crystal	space group	system	functional	result
AcCuTeO6	P312	-	mBEEF	formation energy -1.92 eV/atom
ordered Sn0.5Ge0.5	#187	uniaxial strain ∥ [0001]: +1.5%	DFT (PBEsol)	mean density of states in a window of roughly ±0.2 eV centred on EF 0.065 states/eV per atom; E_strain 2.185 meV atom⁻¹; uniaxial normal stress (compression negative) 1.586 GPa
MoRu5	#189	-	rev-vdW-DF2	mean density of states in a window of roughly ±0.2 eV centred on EF 0.801 states/eV per atom
MgPb2Br5Cl	Cm	-	r2SCAN meta-GGA	formation energy -1.43 eV/atom